Simulation summary

| compound | symmetry | system | theory | result |
|---|---|---|---|---|
| Ti3CrCN | Amm2 | spins parallel | WC | N(E) within ~0.4 eV of EF 0.601 states/eV per atom; spin polarisation of the electronic states near the Fermi level -1.98 %; maximum local spin moment 0.382 μB |
| W4CrSc | Cm, monoclinic | pressurized to 1.5 GPa | DFT-HSE06 | N(E) within ~0.2 eV of EF 0.541 states/eV per atom |
| SnAu2SbBi2 | Cm, monoclinic | pressurized to 4 GPa | DFT-PBEsol | a-axis length 8.180 angstrom; b-axis length 4.799 angstrom; cell length c 8.316 angstrom; density 11.40 g/cm3; ⟨dNN⟩ 2.856 angstrom; shortest Sn nearest-neighbour distance 2.817 angstrom |
| Mo2Zr2C3N | R-3m, rhombohedral | - | DFT-HSE06 | calculated band gap 0.0 eV |
| Cu2NiTi | P21/m, monoclinic | (001) biaxial strain, ε = -0.5% | DFT-HSE06 | calculated band gap 0.0 eV |
| Al5N3As2 | I4/mmm, tetragonal | - | SOGGA | ΔHf -0.3 eV/atom |
| La3ZnN | P4/mmm | - | DFT-PBEsol | a-axis length 3.784 angstrom; cell length c 8.165 angstrom; density 7.047 g/cm3; ⟨dNN⟩ 2.589 angstrom |
| IrRhPb4 | P4/mmm | - | rMGGAC | N(E) within ~0.2 eV of EF 0.420 states/eV per atom |